First-principles data

Within MACE-MPA-0 (machine-learned potential), Mg3ZnGe8 (R-3m) is found to have a G_Hill of 15.95 GPa, a modulus of elasticity (Hill average) of 43.50 GPa, an elastic tensor component C11 of 77.48 GPa, an elastic tensor component C12 of 35.34 GPa, an elastic tensor component C13 of 44.42 GPa and an elastic tensor component C33 of 74.79 GPa.
Within rigid-ion Morse (force field), Ca2CoO3 (P-3m1) is found to have a G_Hill of 58.65 GPa, a modulus of elasticity (Hill average) of 152.5 GPa, an elastic tensor component C11 of 183.7 GPa, an elastic tensor component C12 of 99.60 GPa, an elastic tensor component C13 of 90.15 GPa and an elastic tensor component C33 of 219.5 GPa.